First-principles data

Y4Bi2NbSbSe14 in C2/m
functional: DFT (PBE)
formation energy per atom: -0.88 eV atom⁻¹